{"compound": "ordered Hf0.5Zr0.5O2", "space_group": "No. 2", "system": "Ca-for-Hf substitution (CaHf), an ordered alloy", "method": "hybrid DFT (HSE06)", "remark": "this charge state isn't settled", "distance from the Ca atom to its nearest neighbour, O (charge -2) [Å]": 2.20, "displacement of the Ca atom from the lattice site (charge -2) [Å]": 0.05}